At the PBEsol on HSE06 geometries level, interstitial Ir in alpha-Al2O3 (R-3c) (charge -2, spin 1/2, about C1 symmetry, nucleus: Ir with 4 Al at 2.21 to 2.53 Å and 4 O at 2.28 to 2.51 Å, part of the defect and with the most spin) (remark: transition-metal guests' couplings missed their lab check; a lower, rearranged state exists; much of the isotropic part may be the PAW potential's error; the PAW potential made test molecules' isotropic parts too large; the orbital term is left out, and may be large; the isotropic part lacks core polarization) shows an isotropic ¹⁹³Ir hyperfine coupling a of 555 MHz.